First-principles data

ωB97M-V//ωB97X-D3(BJ) run on anion dissociation (MoI₅⁻ → MoI₄⁻ + I, gas phase) (remark: not checked against measurements; unsure, as CCSD(T) disagrees) finished: E_diss at 0 K = 1.52 eV
ωB97M-V//ωB97X-D3(BJ) run on YOBr⁻(g) → YO(g) + Br⁻(g) (remark: not checked against measurements) finished: E_diss at 0 K = 2.21 eV
ωB97M-V//ωB97X-D3(BJ) run on the gas-phase dissociation W(CO)4(SMe2)⁺ → W(CO)4 + Me2S⁺ (remark: not checked against measurements) finished: E_diss at 0 K = 3.30 eV
ωB97M-V//ωB97X-D3(BJ) run on gas-phase dissociation SnMe(OMe)⁻ → SnMe⁻ + OCH3 (remark: not checked against measurements) finished: E_diss at 0 K = 3.14 eV
ωB97M-V//ωB97X-D3(BJ) run on V⁺ formation from V(NH₂)⁺ via NH₂ loss in the gas phase (remark: not checked against measurements) finished: E_diss at 0 K = 3.47 eV
ωB97M-V//ωB97X-D3(BJ) run on C₂HCl₃⁻(g) → CCl₂CCl(g) + H⁻(g), parent molecule: trichloroethylene (remark: not checked against measurements) finished: E_diss at 0 K = 4.40 eV
ωB97M-V//ωB97X-D3(BJ) run on anion dissociation (SiClBr₂⁻ → SiClBr⁻ + Br, gas phase) (remark: not checked against measurements) finished: E_diss at 0 K = 3.90 eV
ωB97M-V//ωB97X-D3(BJ) run on removal of one neutral NCO fragment from the free MgCl(NCO)⁻ ion to leave MgCl⁻ (remark: not checked against measurements) finished: E_diss at 0 K = 4.17 eV